Simulation summary

Within r2SCAN, MgSnSiO5 in C2/c (remark: has imaginary modes) is found to have a most negative vibrational frequency of the lattice of -101 1/cm, a maximum phonon frequency of 1044 1/cm and a highest zone-center longitudinal optical phonon frequency of 1044 1/cm.
Within r2SCAN, B3AsO6 in C2 (remark: without LO-TO splitting) is found to have a maximum zone-center phonon frequency (no LO-TO splitting) of 1486 1/cm.